Calculations on WP (#187) with DFT (PBEsol) (remark: without LO-TO splitting) yield a highest phonon wavenumber at q = 0 (without LO–TO splitting) of 406 cm-1.
Calculations on Cs3BiSbBr9 (#156) with r2SCAN meta-GGA yield a computed minimum vertical band gap of 2.608 eV.
With r2SCAN meta-GGA, we obtain for PdNi6AuIn4 (#25) an electronic density of states near the Fermi level (within about 0.4 eV) of 0.676 states/eV per atom.
Calculations on CdZnSnO4 (#51) (+3% [001] uniaxial strain, lateral dimensions fixed) with DFT (PBEsol) yield a uniaxial stress (+ tensile, − compressive) of 5.451 GPa.
With SevenNet-l3i5 (machine-learned potential), we obtain for HfTiVN3 (#156) an elastic modulus C44 of 115.1 GPa, a ν (Hill average) of 0.344, a longitudinal sound velocity vl (polycrystalline) of 6.424 km s⁻¹, a polycrystalline shear wave velocity of 3.129 km s⁻¹ and a Debye temperature ΘD from the average sound velocity of 487.1 K.
Calculations on In3As2Sb (#156) with MACE-MPA-0 (machine-learned potential) yield a mean atomic volume of 31.9 Å3/atom.
With DFT (PBE), we obtain for ordered Sc0.8Al0.2N (#166) (-1.5% [11-20] uniaxial strain, lateral dimensions fixed) a computed Eg of 0.16 eV.
Calculations on Hf5S6Se4 (P3m1) with PBE+D3(BJ) yield a mean atomic volume of 22.6 Å3/atom.
Calculations on Ru5Ir (#187) (under uniaxial strain of +2.4% in the [1-100] direction) with r2SCAN meta-GGA (remark: doubtful: the k-mesh, or the interpolation on it, may be too coarse) yield an electronic density of states near the Fermi level (within about 0.2 eV) of 0.778 states/eV per atom.
With DFT (PBEsol), we obtain for CaHfCd4Sb4 (P2/m) (remark: doubtful) an electronic density of states near the Fermi level (within about 0.2 eV) of 0.325 states/eV per atom.
With DFT (PBEsol), we obtain for NaSbSe2 (#166) a volumetric mass density of 4.960 g/cc, a ⟨dNN⟩ of 2.906 angstrom, a lattice parameter a of 4.088 angstrom, a cell parameter along the c axis of 21.01 angstrom and an average Sb-site bond length (6 nearest neighbors) of 2.871 angstrom. Experimentally, NaSbSe2 (β, NaCl type, high-temperature modification, Fm-3m) has a density of 4.73 g/cm³ (X-ray density).
With DFT (PBEsol), we obtain for Eu2AgCuP2 (#187) a lattice parameter a of 4.157 angstrom, a cell parameter along the c axis of 7.914 angstrom, a volumetric mass density of 7.534 g/cc and a ⟨dNN⟩ of 2.626 angstrom.
With DFT (PBE), we obtain for NbMnCo (#38) a largest atomic spin magnetic moment of 1.700 Bohr magnetons.
Calculations on SrPbTi2O6 (Fm-3m) with DFT (PBEsol) (remark: doubtful) yield a CBM effective mass of 0.59 m₀.
Calculations on Sr4PdPb (#31) (under uniaxial strain of -1.2% in the [010] direction) with PET-MAD-S 1.6 (machine-learned potential) yield a mean atomic volume of 35.7 Å3/atom.
With HSE06@PBE, we obtain for a freestanding sheet of PdTe2 (biaxially strained in plane by -2%) an electron affinity of 3.69 eV.